Calculated properties

According to transition-state theory on PBEsol, a single F atom adsorbed on Pd(100) (remark: the same calculation in r2SCAN+rVV10 missed its lab check on barriers; only a scale, as the barrier is under 3 kT) has a rate constant k_hop(250 °C) per path, easiest direction of 3.7e+11 s⁻¹ and a rate constant k_hop(400 °C) per path, easiest direction of 6.7e+11 s⁻¹.

At the optB86b-vdW level, a bilayer of GaSe-type Ga2SSe (S-Ga-Ga-Se from the bottom) on PtSe2 in AbC CaaC stacking (sites lettered from the bottom, anions in capitals, strained to a common lattice) (remark: not checked against measurements) shows a potential step ΔV (upper minus lower vacuum) of 337.1 mV.

At the harmonic transition-state theory on rev-vdW-DF2 level, the reaction MoCl5* + SiH3* → MoCl4* + SiH3Cl* on Mo/Si-terminated tetragonal MoSi2(110) (remark: this method missed its lab check on barriers) shows a log10(kf/s⁻¹) at 200 °C, per site at unit coverages of 6.4, a log10(kf/s⁻¹) at 300 °C, per site at unit coverages of 7.5, a log10(kf/s⁻¹) at 400 °C, per site at unit coverages of 8.3 and a log10 of the reverse rate constant in s⁻¹ at 300 °C, per site at unit coverages of 3.5.

According to r2SCAN+rVV10, the ligand transfer F* + SiCl3(CH3) → Cl* + SiFCl2(CH3), which hands Cl to a top Hf atom (originally bonded to 5 F and 1 O) on a-HfO₂ with 6.7 F/nm² (1.19 nm² cell) (remark: not checked against measurements; one patch of a glass that a learned potential made; the surface is metastable, as it has a lower form) has an initial-state adsorption energy E_ads (negative values indicate binding) of -0.78 eV, a ΔE (separated reactants → separated products) of -0.27 eV, a final-state energy before desorption, relative to the separated reactants of -0.76 eV and an energy of the desorbed gaseous product relative to its adsorbed state of 0.48 eV.

At the harmonic transition-state theory on RPBE//rev-vdW-DF2 level, the reaction SiHN(C(CH3)(NCH(CH3)2))(CH(CH3)2)* → SiN(C(CH3)(NCH(CH3)2))(CH(CH3)2)* + H* on Ni/Si-terminated NiSi(010) (axes b < a < c) (remark: the surface itself rearranges; may include a sideways shift of the top layer, which this method favours) shows a log10 of the reverse rate constant in s⁻¹ at 300 °C, per site at unit coverages of -4.4.

According to LAK ΔSCF on r2SCAN geometries, the O atom (of those within 4 Å) whose 1s level changes most at an O vacancy holding one H (charge -1; with two electrons trapped on metals) in non-crystalline InGaZnO₄ (remark: not checked against measurements; a learned potential made the glass; most sites may ionize in a larger cell; some sites aren't minima in HSE06; some sites include a lasting rearrangement of the glass; most sites are probably less stable than at charge +1) has an intersite spread in the chemical shift of the O 1s photoelectron binding energy (1σ, 66 sites) of 0.48 eV.

At the LAK on r2SCAN geometries level, a Ga atom (bonded to 5 O; 2.76 Å from the defect) at interstitial H (charge -1; as a hydroxyl; nearest metals Ga at 2.4 Å, Ga at 2.5 Å, Ga at 2.8 Å, Ga at 3.0 Å and Ga at 3.0 Å) in non-crystalline Ga₂O₃ (remark: such values missed their lab check; a learned potential made the glass; metals trap two of the electrons; includes a lasting rearrangement of the glass) shows a ⁷¹Ga quadrupolar coupling constant C_Q of -6.9 MHz.

At the rev-vdW-DF2 level, Pd in place of one Ru atom in the top plane of the Ru(10-11) surface shows a height h of Pd above the top atoms of the bare surface of 0.15 Å, a Pd displacement from the ideal lattice site of 0.16 Å, a shortest d(Pd–Ru) of 2.69 Å, a partial charge on Pd from Bader analysis of -0.26 e and a maximal displacement magnitude among host atoms of 0.06 Å.

According to r²SCAN, vacancy-assisted potassium migration in Ru-Al compound RuAl (Pm3̄m, cubic) (on Al's site, paired with a vacancy of Al) (remark: not checked against measurements; a structure wasn't relaxed in its final electronic state; a lower path may be missing; activation energies built on it missed their lab check) has a 3D migration barrier of 3.53 eV and a highest saddle-point energy for solute jumps, relative to the most stable solute–vacancy pair of 3.53 eV.

At the RPBE on r2SCAN geometries level, antimony replacing tantalum in tantalum nitride (Ta₂N) (P3̄1m, trigonal) (remark: not checked against measurements) shows a solution energy of Sb relative to bulk Sb and bulk Ta of 4.25 eV.

According to HSE06 ΔSCF on r2SCAN geometries, a complex of phosphorus replacing nitrogen and calcium replacing gallium in hexagonal GaN (charge +1, atom: Ga with 3 N at 1.86 to 2.09 Å and 1 P at 2.16 Å, 2.2 Å from the defect) (remark: such values missed their lab check, which had only other elements) has a Ga 2p core-level binding energy shift from the defect-free crystal of 1.00 eV.

At the transition-state theory on RPBE//r2SCAN+rVV10 level, the ligand transfer F* + B(CH3)3 → CH3* + BF(CH3)2, which hands CH3 to a top Al atom (originally bonded to 2 O and 2 F) on F-terminated α-Al₂O₃(0001) (10.2 F/nm²) (1.37 nm² cell) (remark: r2SCAN+rVV10 missed its lab check on barriers; the starting site has a lower form) shows a log10 of the gas-surface reaction rate per open site in s⁻¹ at 1 Torr and 150 °C, gas phase as the initial state of -12.0, a log10 of the gas-surface reaction rate per open site in s⁻¹ at 1 Torr and 250 °C, gas phase as the initial state of -9.7 and a log10 of the gas-surface reaction rate per open site in s⁻¹ at 1 Torr and 350 °C, gas phase as the initial state of -8.1.

At the optB88-vdW//rev-vdW-DF2 level, the reaction Hf(CH3O)(MeCp)2(CH3)* → Hf(CH3O)(MeCp)2(CH2)* + H* on Si-terminated HfSi(210) (axes b < c < a) (remark: this method puts whole depositions too far uphill) shows a ΔEr (each adsorbed species calculated separately) of -0.25 eV.

According to r2SCAN+rVV10, SiH3(NMe2) adsorbed on α-cristobalite SiO2(101) with 4.9 Si-H per nm² (coverage 0.61 per nm², intact) has a distortion energy of the surface on adsorption of 0.02 eV, an adsorbate deformation energy of 0.00 eV, an interaction energy between the deformed adsorbate and the deformed surface of -0.35 eV and an adsorption energy contribution from nonlocal vdW correlation of -0.24 eV.

At the r2SCAN+rVV10 level, polar orthorhombic (Pca21) HfO2 with Ti on 6.25% of the cation sites (clamped to the polar phase's (001) plane at +2% biaxial strain, in its own lowest orientation, one quasi-random Hf30Ti2O64 cell) shows a volume per cation of 33.61 Å^3 and a σ∥ (mean in-plane stress, tensile positive) of 5.6 GPa.

According to r2SCAN + T-matrix, a vacancy on the Zn sublattice of zinc-blende ZnTe (charge -2) (remark: not checked against measurements; the defect's scattering is probably a little low; a charged defect's resonance can depend on the cell's size; a lower structure may have been missed; this charge state may not be the stable one) has a frequency of the lowest phonon-scattering resonance, sharp or broad, determined from scattering phase shifts of 2.4 THz.

According to HSE06 (partly with r2SCAN force constants) + T-matrix and Boltzmann transport, palladium replacing silicon in 4H-SiC (4H polytype, hexagonal (h) Si site, charge +2, no free-carrier scattering, 1e20 defects/cm³) (remark: the same calculation in r2SCAN missed its lab check on dopants that give free carriers; from a small supercell, whose images affect the defect strongly) has an average phonon-defect scattering rate at 2 THz due to the mass difference only of 0.70 ns⁻¹, an average phonon-defect scattering rate at 3 THz due to the mass difference only of 5.1 ns⁻¹, an average phonon-defect scattering rate at 4 THz due to the mass difference only of 31 ns⁻¹, an average phonon-defect scattering rate at 6 THz due to the mass difference only of 360 ns⁻¹, an average phonon-defect scattering rate at 8 THz due to the mass difference only of 86 ns⁻¹ and an average phonon-defect scattering rate at 12 THz due to the mass difference only of 64 ns⁻¹.

At the RPBE-D3//r2SCAN+rVV10 level, AlN(0001) with OH on three of every four top Al atoms and H₂O on the fourth, with adsorbed PH₃ (coverage 1.00 per nm², intact) (remark: not checked against measurements; the slab has an unscreened polarization field; the surface is metastable, as it has a lower form) shows an adsorption energy (negative if bound) of -0.20 eV.

According to harmonic transition-state theory on r2SCAN+rVV10//rev-vdW-DF2, the reaction Ir(MeCp)(cod)* → Ir(cyclo[CCH2CH2CHCHCH2CH2CH])(MeCp)* + H* on Ir(111) precovered with 3.7 N per nm² (1.61 nm² cell, cod: 1,5-cyclooctadiene) (remark: the same calculation in rev-vdW-DF2 missed its lab check on clean surfaces' barriers) has a log₁₀ of the forward rate constant kf (s⁻¹) at 200 °C of 8.6, a log₁₀ of the forward rate constant kf (s⁻¹) at 300 °C of 9.4 and a log₁₀ of the forward rate constant kf (s⁻¹) at 400 °C of 10.0.

At the r2SCAN on r2SCAN+rVV10 geometries level, a C atom (bonded to 3 H and Pt; C-Pt 2.12 Å) of intact adsorbed Pt(MeCp)Me3 on clean cubic TaN(100) in a distorted geometry (coverage 0.65 per nm²) (remark: the thin slab distorts; the surface is metastable, as it has a lower form; partly dissociated, with a bond stretched by over 18%) shows a Bader effective charge of carbon in the ground state of -0.11 e, a Bader charge on C in the core-hole state, including the charge of the hole of -1.08 e and a number of electrons gained by the adsorbate on core-hole formation from Bader analysis, which overestimates the charge transfer of 0.45.

At the ωB97X-D3(BJ) level, the bimolecular gas-phase exchange WH(O)F₃ + SiH₄ → WH₂(O)F₂ + SiH₃F shows a d(W-F) for the reacting bond of reactant 1 of 1.85 Å, a BO_Mayer(W–F) of the reacting bond in reactant 1 of 1.03, a q(W) (Hirshfeld, reactant 1) of 0.90 e, an internuclear distance of the reacting Si–H bond in the second reactant of 1.48 Å, a Si–H Mayer bond order in the second reactant (reacting bond) of 0.96 and a Hirshfeld (stockholder) charge of silicon in the second reactant of 0.29 e.

At the r2SCAN+rVV10 on rev-vdW-DF2 geometries level, an ordered monolayer of the phosphonic acid C6H2F5O3P (R-PO(OH)2 → RPO3H* + H*, R = pentafluorophenyl, H* on a surface anion) on clean (1̄11) surface of monoclinic ZrO₂ (2.25 molecules per nm², 1 per cell) (remark: this kind of calculation missed its lab check; such changes were mostly too negative; protons moved, so the layer isn't quite the equation's product) shows a work function change upon coating (vacuum level shift, no band bending) of 0.18 eV.

According to r²SCAN, vacancy-assisted chromium migration in ruthenium silicide (RuSi) (Pm3̄m, cubic) (on Ru's site, paired with a vacancy of Ru, rich limits set by the pure elements or spontaneous vacancies, ignoring other compounds) (remark: this method missed its lab check; may not be converged with the cell's size; an upper bound; sensitive to the numerical settings; diffusion in real samples may be far faster) has an activation energy of diffusion with equilibrium vacancies, Ru-rich of 4.84 eV and an activation energy of diffusion with equilibrium vacancies, Si-rich of 4.57 eV.

At the TASK level, N replacing O, plus added H, near the interface of an amorphous Al₂O₃ layer on amorphous InGaZnO₄ (2.5 Å into the amorphous InGaZnO4 from interface 1) (remark: one site in one model; a metastable level in HSE06; the passivant doesn't stay bonded at the defect; includes a wider rearrangement of the stack; an unsure charge correction; the same calculation in HSE06 missed its lab check) shows a (+6/+5) charge transition level above the VBM of amorphous InGaZnO₄ of 1.15 eV.